At the PET-OMat-S+D3(BJ) (machine-learned potential) level, delafossite AgInO2 (ε = -3% along [11-20], all other strain components zero) shows a strain energy per atom of 7.092 meV per atom and an axial stress under uniaxial loading (tensile positive) of -5.191 GPa. According to r2SCAN, B8 MgTe (biaxially strained by +3% in the (11-20) plane) has a strain energy per atom of 13.42 meV per atom and a ⟨σ∥⟩ (tension positive) of 2.622 GPa. At the PET-OMat-S (machine-learned potential) level, trigonal In4N3As (P3m1) (ε = -3.6% along [0001], all other strain components zero) shows a strain energy per atom of 12.48 meV per atom and an axial stress under uniaxial loading (tensile positive) of -5.990 GPa. According to PBEsol, tetragonal ZrNbSe4 (I-4m2) (ε = -1.5% along [001], all other strain components zero) has a strain energy per atom of 1.144 meV per atom and an axial stress under uniaxial loading (tensile positive) of -1.149 GPa. At the PBEsol level, monoclinic Pb6SSe5 (C2/m) (biaxially strained by +1% in the (100) plane) shows a strain energy per atom of 1.278 meV per atom and a ⟨σ∥⟩ (tension positive) of 0.727 GPa. At the Tersoff (force field) level, 8H-SiC (P63mc) (ε = +3% along [1-100], all other strain components zero) shows a strain energy per atom of 13.61 meV per atom and an axial stress under uniaxial loading (tensile positive) of 13.79 GPa. According to LDA, chalcopyrite CdSnSb2 (biaxially strained by +2.4% in the (100) plane) has a strain energy per atom of 6.647 meV per atom and a ⟨σ∥⟩ (tension positive) of 1.318 GPa. According to r2SCAN+D3(BJ), 1T-HfSe2 (P-3m1) (-0.8% uniaxial strain along [1-100]) has a strain energy per atom of 0.610 meV per atom and an axial stress under uniaxial loading (tensile positive) of -0.969 GPa. At the MACE-MPA-0 (machine-learned potential) level, cubic ReO3 (ε = +1.5% along [111], all other strain components zero) shows a strain energy per atom of 2.848 meV per atom and an axial stress under uniaxial loading (tensile positive) of 4.431 GPa. At the SevenNet-l3i5+D3(BJ) (machine-learned potential) level, monoclinic BaGeAs2O8 (C2/m) (biaxially strained by +0.5% in the (001) plane) shows a strain energy per atom of 0.363 meV per atom and a ⟨σ∥⟩ (tension positive) of 0.809 GPa. According to r2SCAN, stannite Cu2ZnGeSe4 (I-42m) (-3.6% uniaxial strain along [100], other dimensions held) has a strain energy per atom of 8.436 meV per atom and an axial stress under uniaxial loading (tensile positive) of -3.524 GPa. According to GAM, CdHg2ZnTeS3 (Amm2) (+2.25% shear strain between [010] and [001]) has a strain energy per atom of 1.154 meV per atom and a shear stress σs of 0.567 GPa. At the PBEsol level, rhombohedral Sc2InGaN4 (R3m) (+0.8% axial strain in the [0001] direction) shows a strain energy per atom of 0.737 meV per atom and an axial stress under uniaxial loading (tensile positive) of 2.966 GPa. According to BEEF-vdW, Ag4AuSn (C2) (-3.6% uniaxial strain along [001], other dimensions held) (remark: doubtful) has a strain energy per atom of 10.20 meV per atom. At the AM05 level, orthorhombic ordered Sn0.5Ge0.5O2 (Cmmm) (biaxially strained by +1.5% in the (001) plane) shows a strain energy per atom of 4.310 meV per atom and a ⟨σ∥⟩ (tension positive) of 3.987 GPa. According to rVV10, PbAt2 (P63mc) (-1.2% uniaxial strain along [11-20]) has a strain energy per atom of 0.359 meV per atom and an axial stress under uniaxial loading (tensile positive) of -0.205 GPa. At the SevenNet-0 (machine-learned potential) level, rhombohedral ordered Ge0.5Si5.5C (R3m) (ε = -2.4% along [0001], all other strain components zero) shows a strain energy per atom of 5.841 meV per atom and an axial stress under uniaxial loading (tensile positive) of -4.660 GPa. At the r2SCAN level, rhombohedral Ga4C3 (R-3m) (biaxially strained by -1.6% in the (0001) plane) shows a strain energy per atom of 8.653 meV per atom and a ⟨σ∥⟩ (tension positive) of -7.255 GPa. At the r2SCAN+rVV10 level, MgZnPb2As4 (I-4) (+2.4% uniaxial strain along [100]) shows a strain energy per atom of 1.942 meV per atom and an axial stress under uniaxial loading (tensile positive) of 0.981 GPa. At the r2SCAN level, cubic Ba3InO (Pm-3m) (+3% (001) biaxial strain, out-of-plane dimension fixed) (remark: doubtful) shows a strain energy per atom of 13.24 meV per atom. At the r2SCAN level, trigonal Rb2LiIrBr6 (P-3m1) (biaxially strained by -1.2% in the (11-20) plane) shows a strain energy per atom of 0.780 meV per atom and a ⟨σ∥⟩ (tension positive) of -0.350 GPa. According to PET-OMAD-S (machine-learned potential), L12 TaRh3 (Pm-3m) (-1.2% uniaxial strain along [001]) has a strain energy per atom of 1.929 meV per atom and an axial stress under uniaxial loading (tensile positive) of -3.573 GPa. According to optB88-vdW, Cu2Al2SeSTe2 (C2) (+3% uniaxial strain along [010]) has a strain energy per atom of 2.859 meV per atom and an axial stress under uniaxial loading (tensile positive) of 1.313 GPa. At the MACE-MPA-0 (machine-learned potential) level, monoclinic PbNb2O6 (C2/m) (biaxially strained by -1.5% in the (001) plane) shows a strain energy per atom of 3.598 meV per atom and a ⟨σ∥⟩ (tension positive) of -2.450 GPa.